First-principles data

r2SCAN meta-GGA run on NaC2O2 (P21/c, #14), neutral O-site vacancy (VO) (3-fold site), calculated in a cell of 40 atoms finished: average outward displacement of the defect's nearest neighbors = -0.148 Å, displacement d_max of the most displaced host atom = 0.225 Å
r2SCAN meta-GGA run on Sc8Si3Te4Se (R-3m, #166), neutral Sc-site vacancy (VSc) (next to 3 Si and 3 Te), calculated in a cell of 32 atoms finished: average outward displacement of the defect's nearest neighbors = -0.033 Å, displacement d_max of the most displaced host atom = 0.110 Å
r2SCAN meta-GGA run on GaNiLa (P63/mmc, #194), neutral Ga-site vacancy (VGa), calculated in a cell of 24 atoms finished: average outward displacement of the defect's nearest neighbors = 0.191 Å, displacement d_max of the most displaced host atom = 0.191 Å
r2SCAN meta-GGA run on Ni3Cu (I4/mmm), neutral Ni vacancy (site 3 of 3), 32-atom cell finished: average outward displacement of the defect's nearest neighbors = -0.022 Å, displacement d_max of the most displaced host atom = 0.056 Å
r2SCAN meta-GGA run on Zn5Zr4Sc (P4/mmm, #123), neutral antisite Zn on the Zr sublattice (ZnZr) (site 2 of 2), calculated in a cell of 40 atoms finished: average outward displacement of the defect's nearest neighbors = -0.179 Å, displacement d_max of the most displaced host atom = 0.179 Å
r2SCAN meta-GGA run on TaTiSi (P31m, #157), neutral antisite Ti on the Ta sublattice (TiTa), calculated in a cell of 27 atoms finished: average outward displacement of the defect's nearest neighbors = -0.008 Å, displacement d_max of the most displaced host atom = 0.020 Å
r2SCAN meta-GGA run on MgSc2GeO6 (R3), neutral Mg-on-Sc antisite (site 1 of 2), 40-atom cell finished: average outward displacement of the defect's nearest neighbors = 0.001 Å, displacement d_max of the most displaced host atom = 0.038 Å
r2SCAN meta-GGA run on TiNbW2Al12 (Pmmm), neutral Nb-on-W antisite, 32-atom cell finished: average outward displacement of the defect's nearest neighbors = 0.013 Å, displacement d_max of the most displaced host atom = 0.022 Å
r2SCAN meta-GGA run on Cs2TlCl5 (I4mm), neutral Tl vacancy, 32-atom cell finished: average outward displacement of the defect's nearest neighbors = -0.521 Å, displacement d_max of the most displaced host atom = 2.626 Å
r2SCAN meta-GGA run on ZnMgO2 (P2/m, #10), neutral O-site vacancy (VO) (next to 5 Mg and 1 Zn), calculated in a cell of 32 atoms finished: average outward displacement of the defect's nearest neighbors = -0.018 Å, displacement d_max of the most displaced host atom = 0.513 Å
r2SCAN meta-GGA run on In4Ag2PdLa (R-3m, #166), neutral In-site vacancy (VIn) (4-fold site), calculated in a cell of 32 atoms finished: average outward displacement of the defect's nearest neighbors = -0.573 Å, displacement d_max of the most displaced host atom = 0.657 Å
r2SCAN meta-GGA run on ZnRh4Ge2 (P4/mmm, #123), neutral Zn-site vacancy (VZn), calculated in a cell of 28 atoms finished: average outward displacement of the defect's nearest neighbors = -0.013 Å, displacement d_max of the most displaced host atom = 0.054 Å
r2SCAN meta-GGA run on Ta2Nb3Ti2C7 (Cm, #8), neutral antisite Ta on the Ti sublattice (TaTi) (site 2 of 2), calculated in a cell of 42 atoms finished: average outward displacement of the defect's nearest neighbors = 0.011 Å, displacement d_max of the most displaced host atom = 0.024 Å
r2SCAN meta-GGA run on K2Se5 (C2/m), neutral Se vacancy (5-fold site), 28-atom cell finished: average outward displacement of the defect's nearest neighbors = -0.138 Å, displacement d_max of the most displaced host atom = 0.578 Å
r2SCAN meta-GGA run on CrScMgS4 (Imma, #74), neutral antisite Sc on the Mg sublattice (ScMg), calculated in a cell of 28 atoms finished: average outward displacement of the defect's nearest neighbors = -0.004 Å, displacement d_max of the most displaced host atom = 0.041 Å
r2SCAN+rVV10 run on MnTi2Te6 (P-3m1, #164), neutral antisite Mn on the Ti sublattice (MnTi), calculated in a cell of 36 atoms finished: average outward displacement of the defect's nearest neighbors = -0.019 Å, displacement d_max of the most displaced host atom = 0.045 Å
r2SCAN meta-GGA run on Ag3RuSc4 (P4/mmm, #123), neutral Ag-site vacancy (VAg) (next to 5 Ag, 1 Ru and 8 Sc), calculated in a cell of 32 atoms finished: average outward displacement of the defect's nearest neighbors = -0.021 Å, displacement d_max of the most displaced host atom = 0.051 Å
r2SCAN meta-GGA run on Ti2Zr3N5 (I4/mmm, #139), neutral antisite Zr on the Ti sublattice (ZrTi), calculated in a cell of 50 atoms finished: average outward displacement of the defect's nearest neighbors = 0.049 Å, displacement d_max of the most displaced host atom = 0.077 Å
r2SCAN meta-GGA run on Cd6MgSeTe6 (R3m, #160), neutral Te-site vacancy (VTe) (site 5 of 6), calculated in a cell of 42 atoms finished: average outward displacement of the defect's nearest neighbors = -0.426 Å, displacement d_max of the most displaced host atom = 0.847 Å
r2SCAN meta-GGA run on CrCa2PO7 (Cm, #8), neutral O-site vacancy (VO) (site 2 of 5), calculated in a cell of 33 atoms finished: average outward displacement of the defect's nearest neighbors = -0.349 Å, displacement d_max of the most displaced host atom = 0.385 Å
DFT (PBEsol) run on SnPt12Mn3 (P4/mmm, #123), neutral Pt-site vacancy (VPt) (site 1 of 5), calculated in a cell of 32 atoms finished: average outward displacement of the defect's nearest neighbors = -0.039 Å, displacement d_max of the most displaced host atom = 0.063 Å
DFT (PBEsol) run on CuNi9Si2 (P4/mmm, #123), neutral Cu-site vacancy (VCu), calculated in a cell of 48 atoms finished: average outward displacement of the defect's nearest neighbors = -0.039 Å, displacement d_max of the most displaced host atom = 0.042 Å
r2SCAN meta-GGA run on Hf5CuSb3 (P63/mcm), neutral Hf-on-Cu antisite, 36-atom cell finished: average outward displacement of the defect's nearest neighbors = 0.161 Å, displacement d_max of the most displaced host atom = 0.230 Å
DFT (PBEsol) run on CuCoTi2 (P4mm, #99), neutral Co-site vacancy (VCo) (site 1 of 3), calculated in a cell of 48 atoms finished: average outward displacement of the defect's nearest neighbors = -0.023 Å, displacement d_max of the most displaced host atom = 0.822 Å
r2SCAN+rVV10 run on MoTiW2Te8 (P-6m2, #187), neutral antisite Mo on the Te sublattice (MoTe) (site 2 of 4), calculated in a cell of 36 atoms finished: average outward displacement of the defect's nearest neighbors = -0.366 Å, displacement d_max of the most displaced host atom = 0.366 Å
r2SCAN meta-GGA run on Hf3ZrN4 (R3m), neutral Zr vacancy, 32-atom cell finished: average outward displacement of the defect's nearest neighbors = 0.122 Å, displacement d_max of the most displaced host atom = 0.127 Å
r2SCAN meta-GGA run on Ga2AgPt2 (P4/mbm, #127), neutral Pt-site vacancy (VPt), calculated in a cell of 30 atoms finished: average outward displacement of the defect's nearest neighbors = -0.084 Å, displacement d_max of the most displaced host atom = 0.192 Å
r2SCAN meta-GGA run on Ti4Nb4Si5Ge3 (Pm), neutral Nb vacancy (next to 2 Ge, 2 Nb, 6 Si and 2 Ti), 32-atom cell finished: average outward displacement of the defect's nearest neighbors = -0.066 Å, displacement d_max of the most displaced host atom = 0.225 Å
r2SCAN meta-GGA run on BiIn2SbTe4 (P2/m, #10), neutral Sb-site vacancy (VSb), calculated in a cell of 32 atoms finished: average outward displacement of the defect's nearest neighbors = 0.131 Å, displacement d_max of the most displaced host atom = 0.191 Å
r2SCAN meta-GGA run on Ge11Si (P1, #1), neutral Ge-site vacancy (VGe) (site 2 of 6), calculated in a cell of 36 atoms finished: average outward displacement of the defect's nearest neighbors = -0.305 Å, displacement d_max of the most displaced host atom = 0.390 Å
r2SCAN meta-GGA run on Zn5AuY2 (P21/m, #11), neutral Zn-site vacancy (VZn) (5-fold site), calculated in a cell of 32 atoms finished: average outward displacement of the defect's nearest neighbors = -0.073 Å, displacement d_max of the most displaced host atom = 0.136 Å
DFT (PBEsol) run on TiNbCo4Ag2 (P-4m2), neutral Co vacancy (next to 4 Ag, 4 Co and 4 Nb), 32-atom cell finished: average outward displacement of the defect's nearest neighbors = -0.003 Å, displacement d_max of the most displaced host atom = 0.036 Å